Simulation summary

At the HSE06 level, a sulfur–zirconium defect pair (S<sub>O</sub>–Zr<sub>Ga</sub>) in monoclinic gallium oxide shows a binding energy (isolated defects minus complex) for Fermi level in the middle of the gap of -0.56 eV, a binding energy (isolated defects minus complex) for Fermi level at the conduction band minimum of -0.56 eV and a binding energy (isolated defects minus complex) for neutral defects of -0.56 eV.

At the r2SCAN level, a gallium–vacancy defect pair (Ga<sub>In</sub>–Vac<sub>In</sub>) in bixbyite indium oxide (remark: Ga_In–v_In(+2) can rearrange into a lower defect; the host may rearrange around Ga_In–v_In(+2); v_In(+2) can rearrange into a lower defect; the host may rearrange around v_In(+2)) shows a binding energy (isolated defects minus complex) for Ga<sub>In</sub><sup>0</sup> + Vac<sub>In</sub><sup>+2</sup> -> (Ga<sub>In</sub>–Vac<sub>In</sub>)<sup>+2</sup> of 0.08 eV.

At the r2SCAN level, a zirconium–vacancy defect pair (Zr<sub>Hf</sub>–Vac<sub>O</sub>) in hafnium oxide (HfO<sub>2</sub>) [Pca2<sub>1</sub>] shows a binding energy (isolated defects minus complex) for Zr<sub>Hf</sub><sup>0</sup> + Vac<sub>O</sub><sup>+2</sup> -> (Zr<sub>Hf</sub>–Vac<sub>O</sub>)<sup>+2</sup> of 0.00 eV, a binding energy (isolated defects minus complex) for Zr<sub>Hf</sub><sup>0</sup> + Vac<sub>O</sub><sup>+1</sup> -> (Zr<sub>Hf</sub>–Vac<sub>O</sub>)<sup>+1</sup> of 0.07 eV, a binding energy (isolated defects minus complex) for Zr<sub>Hf</sub><sup>0</sup> + Vac<sub>O</sub><sup>0</sup> -> (Zr<sub>Hf</sub>–Vac<sub>O</sub>)<sup>0</sup> of 0.11 eV, a binding energy (isolated defects minus complex) for Zr<sub>Hf</sub><sup>0</sup> + Vac<sub>O</sub><sup>-1</sup> -> (Zr<sub>Hf</sub>–Vac<sub>O</sub>)<sup>-1</sup> of 0.21 eV and a binding energy (isolated defects minus complex) for Zr<sub>Hf</sub><sup>0</sup> + Vac<sub>O</sub><sup>-2</sup> -> (Zr<sub>Hf</sub>–Vac<sub>O</sub>)<sup>-2</sup> of 0.31 eV.

According to r2SCAN, a carbon–titanium defect pair (C<sub>Si</sub>–Ti<sub>Si</sub>) in beta-silicon nitride [P6<sub>3</sub>/m] (remark: some electrons of C_Si–Ti_Si(-4) may be the host's own; C_Si–Ti_Si(-4) may not be converged) has a binding energy (isolated defects minus complex) for C<sub>Si</sub><sup>-2</sup> + Ti<sub>Si</sub><sup>-2</sup> -> (C<sub>Si</sub>–Ti<sub>Si</sub>)<sup>-4</sup> of 0.12 eV.